Simulation summary

A-type O$_{3}$Pm$_{2}$; HSE06+BSE; 589 nm refractive index with excitonic contributions included 2.263
triclinic C$_{14}$H$_{4}$Se$_{12}$ (space group P-1); GW (G0W0 from r²SCAN); theoretical smallest direct gap 2.354 eV
monoclinic GaIn$_{3}$SeTe$_{3}$ (space group Cm), under uniaxial strain of -1.5% in the [010] direction; DFT (r2SCAN); first-shell Se bond distance (max.) 2.987 Å; average strain perpendicular to the loading direction 0.510 %
rhombohedral Ge$_{3}$Hg$_{4}$Si (space group R3m); PET-OMat-S (machine-learned potential) (remark: without LO-TO splitting); highest phonon wavenumber at q = 0 (without LO–TO splitting) 386 cm-1
Ir5Al6 (space group Immm); DFT (PBEsol); Debye temperature Θ$_{D}$ from the average sound velocity 417.0 K
SnO2 (space group I-42d); hybrid DFT (HSE06); theoretical VBM–CBM gap 3.92 eV; vs observed: SnO2 (P42/mnm): band gap 3.6 eV (n-type)
orthorhombic NbPd$_{2}$ (space group Immm), at 3 GPa; HSE12s; electronic density of states near the Fermi level (within about 0.2 eV) 0.479 states/eV per atom; mean Fermi speed 6.757 10⁵ m/s
orthorhombic AlGaS$_{3}$ (space group Cmc2$_{1}$), (010) biaxial strain, ε = -1.5%; PBE0; theoretical VBM–CBM gap 4.42 eV